Computed values

Within LDA, antipolar orthorhombic (Pbca) ZrO2 co-doped with 12.5 cat.% La and 6.25 cat.% W (stress-free, Zr26La4W2O64 SQS supercell, one configuration) (remark: not checked against measurements) is found to have an energy above the polar orthorhombic phase (Pca2_1) of -1.7 meV per formula unit. tetragonal (P42/nmc) ZrO2:Y,Cl with Y at a cation-site fraction of 6.25% and Cl at an anion-site fraction of 3.12% (stress-free, Zr30Y2O62Cl2 SQS supercell, one configuration) was studied in PBEsol (remark: the same calculation in r2SCAN+rVV10 missed its lab check), where its energy above the polar orthorhombic phase (Pca2_1) equals 27.3 meV per formula unit. Si:Hf0.5Zr0.5O2, monoclinic P21/c, with Si on 6.25% of cation sites and uncompensated V_O on 1.56% of O sites (stress-free, Hf15Zr15Si2O63 SQS supercell, one configuration) was studied in r²SCAN+rVV10 (remark: not checked against measurements), where its energy above the polar orthorhombic phase (Pca2_1) equals -35.5 meV per formula unit. ZrO2, tetragonal, S.G. P42/nmc, cation sites 6.25% Ge and 6.25% Sn (stress-free, Zr28Ge2Sn2O64 SQS supercell, one configuration) was studied in HSE06 on r²SCAN+rVV10 geometries (remark: the same calculation in r2SCAN+rVV10 missed its lab check), where its energy above the polar orthorhombic phase (Pca2_1) equals -16.2 meV per formula unit. ZrO2, tetragonal, S.G. P42/nmc, cation sites 6.25% Sr and 6.25% W (stress-free, Zr28Sr2W2O64 SQS supercell, one configuration) was studied in HSE06 on r²SCAN+rVV10 geometries (remark: the same calculation in r2SCAN+rVV10 missed its lab check), where its energy above the polar orthorhombic phase (Pca2_1) equals -19.5 meV per formula unit. Within HSE06 on r²SCAN+rVV10 geometries, antipolar orthorhombic (Pbca) HfO2 co-doped with 6.25 cat.% Sr and 6.25 cat.% W (stress-free, Hf28Sr2W2O64 SQS supercell, one configuration) (remark: not checked against measurements) is found to have an energy above the polar orthorhombic phase (Pca2_1) of -9.7 meV per formula unit. Ti-doped antipolar orthorhombic Pbca Hf0.25Zr0.75O2 with 6.25% of the cation sites occupied by Ti (stress-free, Zr23Hf7Ti2O64 SQS supercell, one configuration) was studied in LDA (remark: not checked against measurements), where its energy above the polar orthorhombic phase (Pca2_1) equals -12.4 meV per formula unit. Within r2SCAN, P21/c monoclinic ZrO2 in which N occupies 3.12% and H occupies 3.12% of the anion sites (relaxed lattice, Zr32O60N2H2 simulation cell) (remark: not checked against measurements) is found to have an energy above the polar orthorhombic phase (Pca2_1) of -61.6 meV per formula unit. antipolar orthorhombic (Pbca) HfO2 with Si on 3.12% of the cation sites and Ti on 3.12% of the cation sites (stress-free, one quasi-random Hf30SiTiO64 cell) was studied in r²SCAN+rVV10 (remark: not checked against measurements), where its energy above the polar orthorhombic phase (Pca2_1) equals -6.0 meV per formula unit. HfO2, tetragonal, S.G. P42/nmc, cation sites 9.38% Al and 9.38% V (stress-free, Hf26Al3V3O64 SQS supercell, one configuration) was studied in PBEsol (remark: the same calculation in r2SCAN+rVV10 missed its lab check; the tetragonal cell is distorted, and is tetragonal only on average), where its energy above the polar orthorhombic phase (Pca2_1) equals -34.6 meV per formula unit. Within r2SCAN, 12.5 cat% Al-doped t-ZrO2 (P42/nmc) with charge-compensating vacancies on 3.12% of the oxygen sites and dopants filling, one after another, neighboring cation layers normal to the polar-phase b axis (relaxed lattice, Zr28Al4O62 simulation cell) (remark: the same calculation in r2SCAN+rVV10 missed its lab check; the polar phase is strongly distorted) is found to have an energy above the polar orthorhombic phase (Pca2_1) of -26.7 meV per formula unit. Within HSE06 on r²SCAN+rVV10 geometries, antipolar orthorhombic (Pbca) HfO2 co-doped with 9.38 cat.% Sc and 9.38 cat.% V (stress-free, Hf26Sc3V3O64 SQS supercell, one configuration) (remark: not checked against measurements) is found to have an energy above the polar orthorhombic phase (Pca2_1) of 29.1 meV per formula unit.